- magnesium telluride (MgTe) (F-43m, cubic): PBE+D3(BJ) total (electronic + ionic) dielectric constant 7.7 [experiment: MgTe (β, wurtzite, P63mc): static permittivity = 6.1]
- NiAs-type BaO (P63/mmc, hexagonal), -0.5% biaxial strain in the (0001) plane: PBE (remark: doubtful) total (electronic + ionic) dielectric constant 29.6 [experiment: unstrained BaO (rocksalt, Fm-3m): static permittivity = 34]
- hafnium titanium zirconium oxide (HfTiZr2O8) (I-42m, tetragonal), +0.75% biaxial strain in the (001) plane: r²SCAN total (electronic + ionic) dielectric constant 37.0
- C1 Cs1 N1 S1 (Pnma, orthorhombic): PBEsol total (electronic + ionic) dielectric constant 6.0